Computed values

With r2SCAN meta-GGA, we obtain for Ag on Ga's site in Ga3AlP4 [P-43m] (an ordered alloy) (remark: this charge state isn't settled) a nearest-neighbour Ag–P distance, charge state 0 of 2.42 angstrom and an off-centre displacement of the Ag atom at charge 0 of 0.10 angstrom.